Calculated properties

Crystal  Symmetry  Case  Theory  Theoretical band-gap energy [eV]
ordered In$_{0.5}$Ga$_{0.5}$Se$_{0.5}$S$_{0.5}$  P3m1, No. 156  under 4 GPa  GW (G0W0@PBE)  1.45
Cu$_3$BiPAs$_2$  P$\bar{6}$m2, No. 187  -  PBE+D3  0.00
ordered Hf$_{0.5}$Zr$_{0.5}$O$_2$  Pmmn, No. 59  uniaxial strain ε = +3% along [010]  GGA-PBE  4.07
BiRuO3  R3c  +4.5% shear strain between [0001] and [1-100]  GGA-PBEsol  0.00
Co$_5$PdGe$_2$Si  Amm2, No. 38  at the lattice parameters of Pt$_5$PdGe$_2$Si  GGA-PBEsol  0.00
LaSc$_4$InN$_6$  C2/m, No. 12  -  HSE  1.87
MnSe$_2$O$_6$  P2$_1$/c, No. 14  uniaxial strain ε = +3% along [001]  GGA-PBEsol  1.26
YAlS$_3$  P6$_3$/mmc, No. 194  under 2.5 GPa  HSE  2.11